MgAu2Zn2 (I4/mmm); r2SCAN; Au-site Vzz: -34.8 ×10²¹ V/m²; gold electric field gradient (EFG) asymmetry parameter: 0.00